Calculated properties

LDA gives a neutral Zn vacancy in rhombohedral SrMg2Zn2In2 (R-3m) (supercell size: 49 atoms) a density of states within about 0.4 eV of the Fermi level of 0.343 states/eV per atom.
BLYP predicts that monoclinic Fe2Ru3Co4Ni (Pm) has a density of states within about 0.4 eV of the Fermi level of 1.298 states/eV per atom, a spin polarisation near the Fermi level of -5.93 % and a largest spin moment on one atom of 2.531 μB.
PBEsol predicts that orthorhombic Ti6NbBi (Amm2) has an elastic Debye temperature of 305.3 K.
PBEsol gives Al replacing Ga in tetragonal Zr4GaSi (I422) (1/4 substitution) a substitution energy of 0.55 eV.
WC gives Cd replacing In in tetragonal In2AsBi (I-42d) (1/16 substitution) (remark: doubtful) a net spin moment of the cell of 0.000 μB and a largest spin moment on one atom of 0.000 μB.
PBEsol gives a neutral As vacancy (site 5 of 5) in orthorhombic In4Ga2PAs5 (Pmm2) (supercell size: 24 atoms) (remark: doubtful) a net spin moment of the cell of 0.399 μB and a largest spin moment on one atom of 0.036 μB.
r2SCAN gives Zr replacing Sc in rock-salt scandium nitride (1/16 substitution) a substitution energy of -0.18 eV.
PBEsol predicts that neutral antisite Pd on the vanadium sublattice in tetragonal VPd5Au2 (I4/mmm) (supercell size: 32 atoms) (remark: doubtful: it relaxed to a cell whose proportions differ from the given one's by over 8%) has a density of states within about 0.4 eV of the Fermi level of 0.903 states/eV per atom.
HSE06 predicts that the (110) cubic MgFeRhPt surface (F-43m) (4.3 Å slab) has a net moment of 1.15 μB/atom.
PBEsol gives the (10-11) rhombohedral Ti2Pd2Sn surface (R-3m) (3.7 Å slab) a surface energy of 1.83 J/m2.
r2SCAN predicts that the (100) tetragonal CaZn2Al2 surface (I4/mmm) (8.2 Å slab) (remark: doubtful) has a work function of 3.95 eV.
r2SCAN predicts that the (110) cubic LaAgInGa surface (F-43m) (5.0 Å slab) has a surface energy of 0.76 J/m2.
GW (G₀W₀@r²SCAN) predicts that trigonal Ag6Mo2O7F3Cl (P3m1) has a theoretical widest gap near the Fermi level of 2.891 eV and a theoretical gap between filled and empty levels of 2.891 eV.
HSE06 predicts that a neutral Au vacancy in orthorhombic LaAuOS (Cmme) (32-site supercell, all Δμ = 0 relative to the elemental phases) (remark: doubtful: it includes the strain energy of another functional's geometry) has a defect formation energy of 0.92 eV.
PBEsol gives the (001) monoclinic NiAu2Sn4 surface (C2/m) (17.3 Å slab) a work function of 4.47 eV.
PBEsol predicts that the (11-20) trigonal CoCu2Al3 surface (P3m1) (6.8 Å slab) (remark: doubtful) has a spin polarisation near the Fermi level of -19.26 %.
PBEsol gives a neutral Mo vacancy in a sheet of HfMo2O8 (33-atom cell) (remark: doubtful) an electron affinity of 6.90 eV.
r²SCAN+D3(BJ)-ATM predicts that a neutral S vacancy (site 1 of 2) in trigonal Hf3S5Te (P31m) (27-site supercell, all Δμ = 0 relative to the elemental phases) has a defect formation energy of 4.49 eV.
HSE06 gives the (001) surface of SrScAgTe3 (P21/m) (9.5 Å film) a theoretical smallest direct gap of 1.710 eV.
r2SCAN gives the (101) surface of Zr4AuAs (P4/mcc) (6.3 Å film) a mean distance to the nearest neighbour of 2.745 Å, a distance between the film's outermost nuclei of 4.772 Å and a shortest distance between two atoms of 2.649 Å.
r2SCAN gives Ca substituting for Ba (5-fold site) in Ba2YO3F (P4/nmm) (1 in 8) a lattice constant a of 4.349 Å, a lattice constant c of 13.52 Å, a mean distance from the doped site to its 5 nearest neighbours of 2.427 Å and a change in volume per atom of -1.845 %.
BEEF-vdW gives the (100) tetragonal CaZnPtGe2 surface (I-4m2) (8.3 Å slab) (remark: doubtful: it includes the strain energy of another functional's geometry) a surface energy of 0.81 J/m2.
MGGAC gives cubic FeNi3S4 (P-43m) (remark: doubtful) a density of states within about 0.4 eV of the Fermi level of 0.567 states/eV per atom and a largest spin moment on one atom of 2.716 μB.
PBEsol gives the (100) tetragonal V2Sn surface (I4/mmm) (8.1 Å slab) a work function of 3.86 eV.